With r²SCAN, we obtain for Lu6FeSb2 [P-62m] a ρ of 9.94 g/cc, an E_compound − E_competing phases of -20 meV per atom, an E_coh of 4.55 eV per atom and a total DOS at the Fermi energy of 0.56 per eV per atom.
Calculations on cubic quadruple perovskite Mn7LaO12 with r²SCAN yield a ρ of 5.73 g/cc, an E_compound − E_competing phases of 4 meV per atom, an E_coh of 5.35 eV per atom and a total DOS at the Fermi energy of 0.15 per eV per atom.
Calculations on TiCaS2 [R-3m, No. 166] with PBEsol yield a ρ of 3.57 g/cc and a total DOS at the Fermi energy of 0.61 per eV per atom.
Calculations on Ni7Mg [Fm-3m, No. 225] with r²SCAN yield a ρ of 8.18 g/cc, an E_compound − E_competing phases of 65 meV per atom, an E_coh of 4.28 eV per atom and a total DOS at the Fermi energy of 0.96 per eV per atom.
With r²SCAN, we obtain for Re2SnBa3O9 [P4/mmm, No. 123] a ρ of 8.58 g/cc and an E_coh of 5.68 eV per atom.
Calculations on C3H7O3Br [P1, No. 1] with r²SCAN+D4 yield a ρ of 1.81 g/cc and an E_compound − E_competing phases of 295 meV per atom.
Calculations on MnRb2Cl5 [P4/mmm, No. 123] with r²SCAN+U+rVV10 yield a ρ of 2.84 g/cc and an E_compound − E_competing phases of 14 meV per atom.
Calculations on V4Li2O9 [P4/n, No. 85] with r²SCAN+U+rVV10 yield a ρ of 2.62 g/cc.
Calculations on NiTi2 [I4/mmm, No. 139] with r²SCAN yield a ρ of 5.92 g/cc, an E_compound − E_competing phases of -14 meV per atom, an E_coh of 4.95 eV per atom and a total DOS at the Fermi energy of 0.67 per eV per atom.
Calculations on RuP4 [C2/c, No. 15] with PBE yield a ρ of 4.64 g/cc, an E_compound − E_competing phases of 21 meV per atom and an E_coh of 4.59 eV per atom. Experiment gives RuP4 (r (CdP4 type), P21/c) a density of 4.86 g/cm³ (298 K, X-ray density).
With PBE, we obtain for Ni12B6Sb [R-3m, No. 166] a ρ of 7.65 g/cc, an E_compound − E_competing phases of 92 meV per atom, an E_coh of 5.31 eV per atom and a total DOS at the Fermi energy of 0.67 per eV per atom.
Calculations on NiCl3 [R-3c, No. 167] with PBE yield a ρ of 3.40 g/cc, an E_coh of 2.67 eV per atom and a total DOS at the Fermi energy of 0.31 per eV per atom.
With r²SCAN+rVV10, we obtain for Fe2RbBr2F5 [I4/mmm, No. 139] a ρ of 4.14 g/cc and an E_coh of 4.02 eV per atom.
Calculations on BeAg2SiO4 [I-4, No. 82] with PBEsol yield a ρ of 5.99 g/cc.
Calculations on NiTa2Te3 [P2_1/m, No. 11] with r²SCAN+rVV10 yield a ρ of 9.50 g/cc, an E_compound − E_competing phases of 150 meV per atom, an E_coh of 5.11 eV per atom and a total DOS at the Fermi energy of 0.09 per eV per atom.
Calculations on Sc2O3 [C2/c, No. 15] with PBE yield a ρ of 3.58 g/cc, an E_compound − E_competing phases of 95 meV per atom and an E_coh of 6.97 eV per atom. Experiment gives Sc2O3 (Ia-3) a density of 3.864 g/cm³ (powder, given as specific gravity) and a cohesive energy of 7.07 eV per atom (heats of formation).
Calculations on Sn3Zr5Sb [P6_3/mcm, No. 193] with r²SCAN yield a ρ of 7.69 g/cc, an E_compound − E_competing phases of -7 meV per atom, an E_coh of 5.22 eV per atom and a total DOS at the Fermi energy of 0.40 per eV per atom.
Calculations on Hg3Au2S4 [I222] (no spin) with r²SCAN+rVV10 yield a ρ of 8.46 g/cc and an E_coh of 2.61 eV per atom.
Calculations on NaMnFeH7 [Imm2] with PBE yield a ρ of 2.84 g/cc, an E_compound − E_competing phases of 55 meV per atom and an E_coh of 2.58 eV per atom.
Calculations on Cu6Na2S5 [I-4m2, No. 119] with r²SCAN yield a ρ of 4.61 g/cc, an E_compound − E_competing phases of 63 meV per atom, an E_coh of 3.59 eV per atom and a total DOS at the Fermi energy of 0.51 per eV per atom.
Calculations on PdSeS [P2_1, No. 4] with r²SCAN+rVV10 yield a ρ of 5.85 g/cc, an E_compound − E_competing phases of 13 meV per atom and an E_coh of 3.72 eV per atom.
With r²SCAN+rVV10, we obtain for Zn2Cu2PtGd [Amm2, No. 38] a ρ of 10.57 g/cc, an E_compound − E_competing phases of 34 meV per atom, an E_coh of 4.17 eV per atom and a total DOS at the Fermi energy of 0.52 per eV per atom.
With r²SCAN+D3, we obtain for Ba2HfSe4 [Cmce] a ρ of 5.93 g/cc and an E_compound − E_competing phases of 9 meV per atom.
With r²SCAN+U, we obtain for FeNF3 [R-3m, No. 166] a ρ of 3.00 g/cc and an E_compound − E_competing phases of 18 meV per atom.